- gaseous ZrCp(OMe)3: PBE0-D3(BJ) magnitude of the dipole moment 1.17 D, orbital energy of the HOMO -6.97 eV, calculated ΔE_HOMO-LUMO 6.73 eV, zero-point correction 546.8 kJ/mol, standard absolute molar entropy, 298 K 543 J/(mol K), harmonic IR peak position of the most intense band 1207 cm^-1
- gaseous Zr(C11H19O4)2(NEt2)2 (C11H19O4 has SMILES CC(C)(C)OC(=O)C=C([O-])OC(C)(C)C), from the crystal with space group P-1, 4 formula units per primitive cell, hypothetical packing copied from the Hf analogue, an ordered model of a disordered crystal: rev-vdW-DF2 net dipole moment 0.71 D, mean Zr–O bond distance 2.188 Å, mean Zr–N bond distance 2.073 Å
- isolated system of one neutral vanadium atom and one neutral silver atom, lowest state found, positive when the dipole vector (− to +) points toward Ag: scalar-relativistic r2SCAN μ(R = 2 Å) -1.51 D, μ(R = 2.2 Å) -1.57 D, μ(R = 2.4 Å) -1.68 D
- an isolated pair of neutral C and Ru atoms, lowest electronic state found, positive if the Ru end is positive: scalar-relativistic r2SCAN μ(R = 1 Å) 2.37 D, μ(R = 1.1 Å) 2.76 D, μ(R = 1.2 Å) 3.12 D, μ(R = 1.3 Å) 3.44 D, μ(R = 1.4 Å) 3.70 D